Simulation summary

* Pb2MgSSe2 (space group Imm2): mBEEF conduction-band effective mass 0.26 m₀
* ZrRhP (space group F-43m): DFT (PBEsol) conduction-band effective mass 0.38 m₀
* ordered Sn0.2Ge0.7Si0.1 (space group P1): DFT (r2SCAN) conduction-band effective mass 0.02 m₀
* InGa2AlO6 (space group P1): r²SCAN+D3(BJ) conduction-band effective mass 0.28 m₀
* RbAuSeSO8 (space group P1): DFT (PBEsol) (remark: doubtful) conduction-band effective mass 3.63 m₀
* NaLiBeS2 (space group Ima2): optB88-vdW (remark: doubtful) conduction-band effective mass 0.81 m₀
* HfSn2GeO8 (space group Cmm2): DFT (r2SCAN) conduction-band effective mass 0.30 m₀
* FrCs2K3Br6 (space group C2/m): DFT (PBEsol) conduction-band effective mass 0.36 m₀
* Ba5PbSr2Ta4O18 (space group P-6): DFT (r2SCAN) conduction-band effective mass 2.34 m₀
* CaZn5Te6 (space group P3m1): DFT (r2SCAN) conduction-band effective mass 0.13 m₀
* LiSc2BiO6 (space group R3): DFT-LDA conduction-band effective mass 0.71 m₀
* BaCuAgSnS3Se (space group P1): PBEsol+D3(BJ) conduction-band effective mass 0.27 m₀
* Cs2K2CdP2 (space group R-3m): DFT (r2SCAN) conduction-band effective mass 0.32 m₀
* Tl2SnHg2Te4 (space group C2/m): DFT (r2SCAN) conduction-band effective mass 0.20 m₀
* SrCa2NSb (space group P4/mmm): GLLB-SC conduction-band effective mass 0.25 m₀
* Cs4H3F (space group I4/mmm): DFT (PBEsol) conduction-band effective mass 0.52 m₀
* Rb2LaBiTe3S (space group Pm): hybrid DFT (HSE06) (remark: doubtful) conduction-band effective mass 0.30 m₀
* Li2ZnCl2Br2 (space group Cmmm): PBEsol+D3(BJ) conduction-band effective mass 0.46 m₀
* ordered Sc0.2In0.8N (space group I-4m2): DFT (r2SCAN) conduction-band effective mass 0.11 m₀
* Sn3SbO4F3 (space group R3): DFT (r2SCAN) (remark: doubtful) conduction-band effective mass 2.07 m₀
* WMo2STe5 (space group Cm): r²SCAN+rVV10 conduction-band effective mass 0.61 m₀
* VNO (space group I41md): DFT (PBEsol) conduction-band effective mass 0.40 m₀
* LuCuO2 (space group R-3m): r²SCAN+D3(BJ)-ATM conduction-band effective mass 0.68 m₀
* Cu4Zr2Se3S3 (space group Cm): DFT (PBEsol) (remark: doubtful: the gap is so narrow that the bands may be inverted) conduction-band effective mass 0.63 m₀
* Sc2AlN3 (space group C2/m): hybrid DFT (HSE06) conduction-band effective mass 0.33 m₀
* Na2InPS4 (space group I-42m): DFT (PBEsol) (remark: doubtful) conduction-band effective mass 0.56 m₀
* ordered Mg0.25Zn0.75Se (space group P-43m): DFT (r2SCAN) conduction-band effective mass 0.15 m₀
* Rb2TlI3 (space group Immm): DFT-LDA (remark: doubtful) conduction-band effective mass 0.38 m₀
* CsNaTeBr4Cl2 (space group C2): DFT (r2SCAN) conduction-band effective mass 1.96 m₀
* KRb3Sr4BiAs3 (space group I4mm): DFT (r2SCAN) conduction-band effective mass 0.23 m₀
* HgMn3Se3Te (space group P3m1): mTASK (remark: not the ground state) conduction-band effective mass 0.13 m₀
* Ba2GaTaO6 (space group Fm-3m): DFT-LDA conduction-band effective mass 1.05 m₀